Simulation summary

HfZrSe2Te2 (space group Pm), freestanding sheet, 1-layer by GGA-PBE (remark: doubtful) -> WF 4.78 eV
Mg (space group Fm-3m) by GGA-PBEsol -> lattice parameter a 4.491 Å
W2Si3Ge (space group Amm2), neutral Ge vacancy, 36-atom cell, from the pure elements by DFT-LDA (remark: doubtful: it includes the strain energy of another functional's geometry) -> formation energy 2.23 eV
ordered InP0.5As0.5 (space group R3m), (11-20) face, 4.3-Å-thick slab by PBE+D3(BJ) -> calculated band gap 1.70 eV
vacancy-ordered double perovskite Rb2SnBr6 (space group Fm-3m), (111) surface, 19.1 Å film by DFT-LDA -> CBM depth below vacuum 5.29 eV
HgAg3 (space group Pm-3m), (1 1 1) face, 9.4-Å-thick slab by GGA-PBE -> WF 4.57 eV
ferroelectric lithium metaniobate, (11-20) face, 7.7-Å-thick slab by HSE06@PBE -> calculated band gap 4.59 eV; vs measured: bulk LiNbO3 (R3c): optical gap = 3.78 eV (single crystal, indirect, non-reduced crystal, optical absorption)
Nb2CS2 (space group R-3m), freestanding sheet, 3-layer by PBE+D3(BJ) -> WF 5.54 eV